First-principles data

| compound | functional | shortest film–substrate distance [Å] | interfacial dipole [eV] |
|---|---|---|---|
| CrN(100) covered by TiB$_2$(10-12) | r2SCAN+rVV10 | 1.61 | -0.17 |